Simulation summary

r2SCAN gives an O atom (bonded to 2 In, 1 Ga and 1 Zn; 3.11 Å from the defect) at interstitial H (charge -1; as H on metal; nearest metals In at 1.7 Å, Ga at 2.9 Å, In at 2.9 Å, Ga at 3.4 Å and Ga at 3.5 Å) in low-density amorphous InGaZnO4 (5.53 g/cm³) (remark: such values missed their lab check; a learned potential made the glass; usually not the lowest form at this charge; includes a lasting rearrangement of the glass) a ¹⁷O C_Q of -3.67 MHz and an electric field gradient asymmetry parameter of 0.08.
optB88-vdW//rev-vdW-DF2 predicts that the reaction Ru(chd)(CO)* → Ru(chd)* + CO* on Ru(10-11) (chd: 1,3-cyclohexadiene) (remark: the same calculation in rev-vdW-DF2 missed its lab check; the barrier may be far too high, as the path may not begin at the reactant's lowest pose) has a forward barrier Ea,fwd, referenced to the adsorbed reactant of 0.58 eV.
optB88-vdW//rev-vdW-DF2 gives the reaction WOI2* → WI2* + O* on W(110) (remark: this method puts whole depositions too far uphill; a bond is so stretched that an adsorbate may be little more than its pieces) a surface reaction energy ΔE, each adsorbate in its own cell of -0.57 eV.
r2SCAN predicts that an O atom (bonded to 1 In and 2 Ga; 2.84 Å from the defect) at an O vacancy holding one H (charge -1; as H on metal; the missing O was bonded to 1 In, 1 Ga and 1 Zn; nearest metals In at 2.0 Å, Zn at 2.1 Å, Ga at 2.6 Å, Ga at 3.2 Å and Zn at 3.5 Å) in amorphous InGaZnO_x (In/Ga/Zn molar ratio 1/2/1) (remark: such values missed their lab check; a learned potential made the glass; metals trap two of the electrons, and in HSE06 such forms are almost never as stable as charge +1; includes a lasting rearrangement of the glass) has a ¹⁷O C_Q of 4.77 MHz and an electric field gradient asymmetry parameter of 0.68.
HSE06 gives self-trapped holes (a peroxide at charge +2) in amorphous In-Zn oxide (In:Zn = 1:3) (mean over sites at the top of the valence band) (remark: a learned potential made the glass; not checked against measurements, and a related check on crystals missed) a (0/2+) CTL below the CBM of 1.27 eV and a (0/2+) CTL above the VBM of 0.79 eV.
rev-vdW-DF2 gives the reaction MoF6* + SiH3* → MoF5* + SiH3F* on the Si-terminated Mo3Si(110) surface (remark: this method puts whole depositions too far uphill) a surface reaction energy ΔE, each adsorbate in its own cell of -1.59 eV.
RPBE gives a 2-atom Ag cluster on bare NiSi(010), in the setting Pnma, whose b is the shortest axis (lowest form found, including any reaction with the surface) (remark: the same calculation in r2SCAN+rVV10 missed its lab check; may include a change of the surface itself; it reacts with the surface, and a lower structure may well be missing; the thin slab distorts; the surface is metastable, as it has a lower form) an energy gain per atom on clustering of isolated adatoms (positive if clustering is favorable) of 0.01 eV, an energy per metal atom referenced to the bulk phase of the metal of -0.17 eV and an E_bind per atom, free-atom reference (positive = stable) of 2.18 eV.
r²SCAN ΔSCF predicts that an O atom (neighbours In at 2.11 Å (which has 5 O), In at 2.22 Å (6 O), In at 2.23 Å (6 O), In at 2.26 Å (6 O)) in In2O3 in the amorphous phase (defect-free, quenched sample 1) (remark: not checked against measurements; a learned potential made the glass) has a ΔBE(O 1s) relative to the O mean in the defect-free film of -0.07 eV.
optB88-vdW//rev-vdW-DF2 predicts that Sc(CH3NCH2)(N(CH3)2)2 adsorbed on Al/Sc-terminated Al3Sc(111) (remark: the same calculation in rev-vdW-DF2 missed its lab check) has a formation energy taking Sc(s), CH4(g), NH3(g) and H2(g) as the reference states of 2.10 eV.
harmonic transition-state theory on RPBE//rev-vdW-DF2 gives the reaction Mo(CH3NCH2)(N(CH3)2)* → Mo(N(CH3)2)* + CH3NCH2* on Mo(321) a decadic logarithm of the forward rate coefficient in s⁻¹ at 200 °C of 6.6, a decadic logarithm of the forward rate coefficient in s⁻¹ at 300 °C of 7.8, a decadic logarithm of the forward rate coefficient in s⁻¹ at 400 °C of 8.6 and a log10(k_rev/s⁻¹) at 300 °C, per site at unit coverages of 6.6.
HSE06 gives an adatom of W on free-standing monolayer 2H-WS2 (remark: the same atoms are lower as another defect; such values missed their lab check) a (0/+) CTL above the VBM of 0.85 eV, a (0/+) CTL below the CBM of 1.51 eV, an absolute (+1/0) transition level (vacuum level = 0) of -5.27 eV, a (−/0) CTL above the VBM of 2.10 eV, a (−/0) CTL below the CBM of 0.26 eV and an absolute (0/-1) transition level (vacuum level = 0) of -4.01 eV.
rev-vdW-DF2 on r²SCAN+rVV10 geometries predicts that the reaction Si-O + H2O → Si-OH + H-O of one molecule with one Si-O bond in HfSiO4 glass (mean over 3 typical bonds) (remark: the same calculation in r2SCAN+rVV10 missed its lab check on reaction energies; a learned potential made the glass; the search is unsure in glasses with a metal; at some sites the attacked bond doesn't fully break) has a product-state energy with the free molecule plus empty glass as the zero of energy (negative = more stable) of 0.26 eV.
scalar-relativistic LDA predicts that an isolated pair of neutral Si and Co atoms (lowest electronic state found, classical scattering by the repulsive part of the potential, by centre-of-mass energy) (remark: not checked against measurements) has a momentum transfer cross-section σmt at a collision energy of 100 eV of 2.76 Å², a momentum transfer cross-section σmt at a collision energy of 300 eV of 1.71 Å², a momentum transfer cross-section σmt at a collision energy of 1000 eV of 0.845 Å² and a momentum transfer cross-section σmt at a collision energy of 3000 eV of 0.390 Å².
transition-state theory on r²SCAN+rVV10 predicts that the reaction Ru(PhEt)(Et-chd·H)* + H2 → Ru(Et-chd·H)(H2)* + PhEt on amorphous SiO2 (4.1 OH/nm²) after the reaction O-H* + Ru(PhEt)(Et-chd) → O-Ru(PhEt)(Et-chd·H)* (1.45 nm² cell, gas at 10 Pa) (remark: not checked against measurements; a lower path may exist; from a constrained structure, not a true saddle; one patch of a glass that a learned potential made; the precursor's own reaction is doubtful; the slab has a lower form; with estimated vibrations) has a log10(ν / s⁻¹) of the reaction out of the adsorbed state at 250 °C of 11.6 and a log10 k_fwd (k_fwd in s⁻¹, adsorbed reactant) at 250 °C of -7.8.
PBEsol + Boltzmann transport with a constant mean free path predicts that D023 Al3Zr [I4/mmm] (r2SCAN structure) (remark: not checked against measurements) has a three-axis-averaged transverse orbital Δρ/ρ(0) at Bℓ = 100 T nm (ℓ the mean free path) of 1.2 %, a three-axis-averaged transverse orbital Δρ/ρ(0) at Bℓ = 1000 T nm (ℓ the mean free path) of 42 %, an orbital magnetoresistance with field parallel to current (average of three axes, B times mean free path = 100 T nm) of 0.57 % and an orbital magnetoresistance with field parallel to current (average of three axes, B times mean free path = 1000 T nm) of 20 %.
HSE06 predicts that an iron interstitial defect in zinc-blende Si0.5Ge0.5 (an ordered alloy, charge +1, spin 3/2, about C3v symmetry, nucleus: Fe with 4 Si at 2.45 to 2.50 Å and 6 Ge at 2.77 to 2.85 Å, part of the defect and with the most spin) (remark: transition-metal guests' couplings missed their lab check; the orbital term is left out, and may be large) has a ⁵⁷Fe hyperfine principal value of smallest magnitude of -9.89 MHz, a principal value of A(⁵⁷Fe) with the middle absolute value of -16.7 MHz, a largest-magnitude principal value of the ⁵⁷Fe hyperfine tensor of -16.7 MHz and a core polarisation contribution to the ⁵⁷Fe Fermi contact coupling of -30.3 MHz.
HSE06-D3(BJ)//r²SCAN+rVV10 predicts that the reaction SiCl2(g) + Cl* → SiCl3* (insertion in a surface bond) at a surface Si atom on Cl-terminated Si0.75Ge0.25(001)-(2×1), pseudomorphically strained to Si (−1.0%) (2.36 nm² cell) (remark: not checked against measurements; one random arrangement of the alloy) has an activation energy with respect to the adsorbed reactant of 0.29 eV, a ΔE‡ measured from the infinitely separated reactants of -0.07 eV, a backward reaction barrier of 1.70 eV and an overall reaction barrier, maximum energy rise from any state to a subsequent state of 0.29 eV.
ωB97X-D3(BJ) gives the gas-phase abstraction WO2Cl2 + CH3 → WO2Cl + CH3Cl a first reactant's reacting W–Cl bond length of 2.25 Å, a Mayer bond order of the reacting W-Cl bond in the first reactant of 1.09 and a Hirshfeld partial charge on the W atom of the first reactant of 0.78 e.
PBEsol gives substitutional Mg on the Mo site at the (112)[1-10] symmetric tilt grain boundary of C11b MoSi2 (1.22 solute atoms per nm²) (remark: not checked against measurements) a segregation energy at the most favourable site relative to the corresponding bulk MoSi2 site, negative if bound of -1.32 eV.
r2SCAN predicts that an extra Tl atom in hydrogenated amorphous silicon carbonitride (SiCN:H) with 39% H (charge +1, mean over cells' lowest sites) (remark: the glass is a bond-switching model) has a QB(Tl) of 0.71 e and a net spin magnetization of 0 Bohr magnetons.
ωB97M-V//ωB97X-D3(BJ) gives gaseous CF2CCl (remark: not checked against measurements) an AEA of 2.49 eV.
r²SCAN ΔSCF on HSE06 geometries gives a Si atom (bonded to 4 O at 1.57 to 1.74 Å; 2.3 Å from the defect's centre; 2.3 Å into the amorphous SiO2 from the interface) at interstitial H (charge +1; 1.2 Å into the amorphous SiO2 from the interface) in a stack of SiO2-on-silicon system with (110) substrate orientation (remark: atoms' shifts narrowly missed their lab check; one small model of the interface; the frozen core made Si's shifts 12% too large in test molecules; includes this model's interface dipole) a Si 2p core-level shift relative to the mean binding energy inside defect-free Si of 4.91 eV.
r²SCAN+rVV10//rev-vdW-DF2 gives adsorbed CH3CN on Co(0001) (remark: the same calculation in rev-vdW-DF2 missed its lab check) an adsorption energy E_ads (negative = bound) of -1.96 eV and a reaction energy to form it from the gases CH4, NH3 and H2 of 1.88 eV.
ωB97M-V//r²SCAN+rVV10 predicts that the reaction NH3(g) + CH3* → NH2* + CH4(g) (exchange with a surface group; the molecule's H atom bonds to the surface group's C atom, and the rest of the molecule stays on the surface) at a surface Ga atom on GaN(0001) surface with spectator H adatoms away from the reaction site (H on three top atoms in four, a neighbouring Ga bears H, 1.05 nm² cell) (remark: not checked against measurements; includes a rearrangement after desorption) has a desorption energy E_des (gaseous product) of -0.02 eV.
HSE06 on r²SCAN+rVV10 geometries gives a bilayer of α-In2Se3-type Ga2Se3 (fourfold side down) on α-In2Se3-type Ga2Se3 (fourfold side up) in AcBbA BcCaB stacking (sites lettered from the bottom, anions in capitals) (remark: not checked against measurements) an interlayer electrostatic potential difference (top minus bottom, averaged over each layer's atoms) of -14.5 mV.
r²SCAN+rVV10 predicts that orthorhombic antipolar HfO2 (space group No. 61, Pbca) containing barium on 3.12% of its cation sites and charge-balancing oxygen vacancies on 1.56% of its O sites (clamped to the polar phase's (001) plane at 0% biaxial strain, in its own lowest orientation, one quasi-random Hf31BaO63 cell) (remark: not checked against measurements) has a ΔE relative to the polar Pca2_1 film of -19.0 meV per formula unit.
r2SCAN gives Ta [Im-3m] (in biaxial tension in (111), equal strains in the plane, free along its normal) an in-plane Cauchy stress (σ1 + σ2)/2 under 0.8% biaxial strain of 2.25 GPa, an in-plane Cauchy stress (σ1 + σ2)/2 under 2% biaxial strain of 5.32 GPa, an in-plane Cauchy stress (σ1 + σ2)/2 under 4% biaxial strain of 8.29 GPa and an in-plane Cauchy stress (σ1 + σ2)/2 under 6% biaxial strain of 12.5 GPa.
r²SCAN on HSE06 geometries gives Cu on Zn's site next to a vacancy of O in wurtzite ZnO [P63mc] (charge +2, spin 1/2, about Cs symmetry, nucleus: Cu with 3 O at 1.85 to 1.89 Å, part of the defect and with the most spin) (remark: transition-metal guests' couplings missed their lab check; the orbital term is left out, and may be large) a ⁶³Cu anisotropic HFCC T with A∥ = A_iso + 2T of -225 MHz.
binary-encounter-Bethe (BEB) theory on Hartree-Fock orbitals with an ωB97M-V threshold gives gaseous InH3(NMe3) (name: trihydrido(trimethylamine)indium) (remark: not checked against measurements) a k_ion (Maxwellian electrons, kBT = 2 eV) of 4.9e-16 m³/s, a k_ion (Maxwellian electrons, kBT = 3 eV) of 3.6e-15 m³/s, a k_ion (Maxwellian electrons, kBT = 5 eV) of 2.2e-14 m³/s and a k_ion (Maxwellian electrons, kBT = 10 eV) of 1.1e-13 m³/s.
scalar-relativistic CCSD(T) predicts that an isolated pair of neutral H and Rb atoms (lowest electronic state found, relative to the separate atoms) (remark: not checked against measurements) has an energy relative to the separated atoms at R = 0.05 Å of 7143.5 eV, an energy relative to the separated atoms at R = 0.07 Å of 4477.3 eV, an energy relative to the separated atoms at R = 0.1 Å of 2630.1 eV, an energy relative to the separated atoms at R = 0.125 Å of 1834.7 eV, an energy relative to the separated atoms at R = 0.15 Å of 1335.4 eV and an energy relative to the separated atoms at R = 0.2 Å of 769.3 eV.
ωB97M-V//ωB97X-D3(BJ) gives gaseous CH3CCl2 (remark: not checked against measurements) an AEA of 1.27 eV.
rev-vdW-DF2 predicts that the band of the scissor of NH2 bonded to Si (6 modes per cell) on β-Si3N4(10-10) with 4.5 NH2 and 4.5 NH per nm² (1.3 nm² cell) (remark: such values missed their lab check in r2SCAN+rVV10) has a harmonic vibrational frequency (intensity-weighted average) of 1538 cm-1.